{"compound": "Zr2S3Se", "space_group": "P-3m1", "system": "neutral Se vacancy, 36-atom cell", "method": "PBE+D3(BJ)", "remark": "doubtful: the moment doesn't fit the electron count, so bands are partly filled on this k-mesh", "net spin magnetisation per cell [μ_B]": 1.615, "maximum spin magnetic moment on a single atom [μ_B]": 0.298}
{"compound": "orthorhombic LiC", "space_group": "Immm", "system": "B at the C position, -1.5% biaxial strain in the (100) plane, 1/16 doping", "method": "PBE", "net spin magnetisation per cell [μ_B]": 1}
{"compound": "Rb2PtI6", "space_group": "Fm-3m", "system": "neutral I vacancy, 36-atom cell", "method": "HSE06", "net spin magnetisation per cell [μ_B]": 1, "maximum spin magnetic moment on a single atom [μ_B]": 0.370}
{"compound": "monoclinic WHfLa₂O₈", "space_group": "Pc", "system": "neutral vacancy on the La sublattice (site 1 of 2), periodic cell with 24 atoms", "method": "PBEsol", "net spin magnetisation per cell [μ_B]": 3, "maximum spin magnetic moment on a single atom [μ_B]": 0.666}
{"compound": "trigonal ordered Mg₀.₃₇₅Zn₀.₆₂₅O", "space_group": "P3m1", "system": "Ag at the Zn position (site 5 of 5), on 1 of 15 sublattice sites", "method": "PBE", "remark": "doubtful", "net spin magnetisation per cell [μ_B]": 0.358, "maximum spin magnetic moment on a single atom [μ_B]": 0.110}
{"compound": "tetragonal Ti₂LaKO₆", "space_group": "P4/mmm", "system": "Sb at the Ti position, Sb doping level: 25%", "method": "RPBE", "remark": "doubtful: the moment doesn't fit the electron count, so bands are partly filled on this k-mesh", "net spin magnetisation per cell [μ_B]": 0.875, "maximum spin magnetic moment on a single atom [μ_B]": 0.276}
{"compound": "trigonal ordered CuIn₀.₅Al₀.₅O₂", "space_group": "P3̄m1", "system": "Pb at the Al position, on 1 of 4 sublattice sites", "method": "PBEsol", "remark": "doubtful", "net spin magnetisation per cell [μ_B]": 0.109, "maximum spin magnetic moment on a single atom [μ_B]": 0.022}
{"compound": "triclinic LaB₂O₄Cl", "space_group": "P1̄", "system": "F at the O position (site 3 of 4), on 1 of 16 sublattice sites", "method": "MS2", "net spin magnetisation per cell [μ_B]": 1, "maximum spin magnetic moment on a single atom [μ_B]": 0.365}
{"compound": "MgO", "space_group": "Fm-3m", "system": "Bi substituting for Mg, 1 in 16", "method": "PW91", "remark": "doubtful: the moment doesn't fit the electron count, so bands are partly filled on this k-mesh", "net spin magnetisation per cell [μ_B]": 0.597, "maximum spin magnetic moment on a single atom [μ_B]": 0.119}
{"compound": "buetschliite (CaK₂C₂O₆)", "system": "Al at the C position, Al doping level: 25%", "method": "PBEsol", "remark": "doubtful: the moment doesn't fit the electron count, so bands are partly filled on this k-mesh", "net spin magnetisation per cell [μ_B]": 0.774, "maximum spin magnetic moment on a single atom [μ_B]": 0.214}
{"compound": "vacancy-ordered double perovskite Rb₂TeCl₆", "space_group": "Fm3̄m", "system": "neutral vacancy on the Cl sublattice, periodic cell with 36 atoms", "method": "PBE", "net spin magnetisation per cell [μ_B]": 1, "maximum spin magnetic moment on a single atom [μ_B]": 0.297}
{"compound": "rhombohedral TiSnPb₂O₆", "space_group": "R3m", "system": "In at the Pb position (site 2 of 2), on 1 of 6 sublattice sites", "method": "r²SCAN", "net spin magnetisation per cell [μ_B]": 1, "maximum spin magnetic moment on a single atom [μ_B]": 0.441}